## Ti2Si (No. 157), neutral Si vacancy (site 2 of 2), Si-rich environment, 27 atoms per supercell
DFT-LDA results
remark: doubtful: it includes the strain energy of another functional's geometry
formation energy: 3.96 eV

## (0 1 0) double perovskite WNiCa2O6 surface, slab thickness = 8.3 Å
r2SCAN+rVV10 results
E_vac − E_VBM: 5.45 eV

## zinc-blende InSb (No. 216)
HSE06+SOC results
calculated energy separation between the highest filled and lowest empty states: 0.153 eV

## AlBAs2 (R3m), (11-20) surface, 3.7 Å film
hybrid DFT (HSE06) results
remark: doubtful: it includes the strain energy of another functional's geometry
γ_surf: 0.49 J m⁻²

## Cs2TaBr6 (Fm-3m), neutral O interstitial, 36-atom cell, from the pure elements
MACE-MPA-0 (machine-learned potential) results
formation energy: -2.49 eV

## Sr2Ir2CuSi3 (Amm2), (010) surface, 10.5 Å film
DFT (r2SCAN) results
vacuum work function: 3.60 eV

## SbTe (No. 164), substitutional Sn impurity at the Sb site (site 1 of 3), 1 out of 24
r2SCAN+rVV10 results
ΔE_sub: -0.43 eV

## SnTe3 (P4/nmm), (100) surface, 6.6 Å film
r2SCAN+SOC results
vacuum work function: 4.38 eV

## CaVF4 (I41md)
r2SCAN+rVV10 results
largest local magnetic moment (spin contribution): 2.420 μ_B

## (1 0 1) Sn2Rh2Sr surface (No. 139), slab thickness = 4.1 Å
DFT (PBEsol) results
vacuum work function: 4.38 eV

## (1 1 0) ScSbSe surface (No. 129), slab thickness = 5.4 Å
hybrid DFT (HSE06) results
remark: doubtful
mean density of states in a window of roughly ±0.2 eV centred on EF: 0.407 states/eV per atom

## CuFr2F6 (No. 225), substitutional Cl impurity at the F site, 1 out of 24
DFT (r2SCAN) results
spin polarization near the Fermi level: 89.42 %
net spin magnetisation per cell: 4 μ_B
largest local magnetic moment (spin contribution): 0.580 μ_B